{"compound": "Al substituting for Ru at the asymmetric 52.2° grain boundary (3 -4 0)/(2 -11 10) (Σ75) in CsCl-type RuAl", "system": "lowest arrangement found, 5.99 antisite atoms per nm²", "method": "LAK + Landauer transport", "remark": "the same calculation in r2SCAN missed its lab check on pure metals' clean boundaries; includes any change in the boundary's own structure; a lower structure may exist; may depend on the cell's size", "specific resistance added to the clean boundary's [fΩ m²]": 1.39}
{"compound": "B segregated to the (21-31) twin boundary in hexagonal close-packed Ru", "system": "at interstitial sites, 3.21 atoms nm⁻² of solute", "method": "PBEsol + Landauer transport", "remark": "the same calculation in r2SCAN missed its lab check on pure metals' clean boundaries; may not be converged", "specific resistance added to the clean boundary's [fΩ m²]": -0.022, "specific resistance [fΩ m²]": 0.745, "mean electron reflection probability [%]": 52.9, "Landauer conductance per area [×10¹⁵ S/m²]": 0.7099}
{"compound": "Cu at the Σ17 (530)[001] symmetric tilt grain boundary in bcc Mo", "system": "substituting for Mo, 1.15 solute atoms per nm²", "method": "LAK + Landauer transport", "remark": "the same calculation in r2SCAN missed its lab check on pure metals' clean boundaries; may not be converged", "specific resistance added to the clean boundary's [fΩ m²]": -0.079, "specific resistance [fΩ m²]": 0.857, "mean electron reflection probability [%]": 49.7, "Landauer conductance per area [×10¹⁵ S/m²]": 0.5801}
{"compound": "Zn at the Σ17 (410)[001] symmetric tilt grain boundary in fcc Cu", "system": "taking the place of copper atoms, 3.79 solute atoms per square nanometre", "method": "LAK + Landauer transport", "remark": "the same calculation in r2SCAN missed its lab check on pure metals' clean boundaries; may not be converged", "specific resistance added to the clean boundary's [fΩ m²]": -0.012, "specific resistance [fΩ m²]": 0.121, "mean electron reflection probability [%]": 12.1, "Landauer conductance per area [×10¹⁵ S/m²]": 0.9966}
{"compound": "F interstitial at the Σ5 (310)[001] symmetric tilt GB of CsCl-structured NiAl", "system": "with 3.86 solute atoms per square nanometre", "method": "LAK + Landauer transport", "remark": "the same calculation in r2SCAN missed its lab check on pure metals' clean boundaries; the solute changed the boundary's structure", "specific resistance added to the clean boundary's [fΩ m²]": 0.592, "specific resistance [fΩ m²]": 1.19, "mean electron reflection probability [%]": 54.2, "Landauer conductance per area [×10¹⁵ S/m²]": 0.4567}
{"compound": "H at the (221)[1-10] Σ9 STGB of fcc Rh", "system": "at interstitial sites, 1.15 atoms nm⁻² of solute", "method": "r²SCAN + Landauer transport", "remark": "this method missed its lab check on pure metals' clean boundaries; may not be converged", "specific resistance added to the clean boundary's [fΩ m²]": 0.002, "specific resistance [fΩ m²]": 0.406, "mean electron reflection probability [%]": 47.8, "Landauer conductance per area [×10¹⁵ S/m²]": 1.178}
{"compound": "W at the Σ5 (210)[001] symmetric tilt grain boundary in fcc Ir", "system": "substituting for Ir, 6.05 solute atoms per nm²", "method": "LAK + Landauer transport", "remark": "the same calculation in r2SCAN missed its lab check on pure metals' clean boundaries; may not be converged", "specific resistance added to the clean boundary's [fΩ m²]": 0.652, "specific resistance [fΩ m²]": 1.14, "mean electron reflection probability [%]": 69.7, "Landauer conductance per area [×10¹⁵ S/m²]": 0.6130}